BaSrTi2O6 (BST50) (Amm2), under 6 GPa by GGA-PBEsol -> electron effective mass 0.54 electron masses
Ru2CoIrSi8 (R3m) by r2SCAN+rVV10 (remark: doubtful: it includes the strain energy of another functional's geometry) -> formation energy -0.36 eV per atom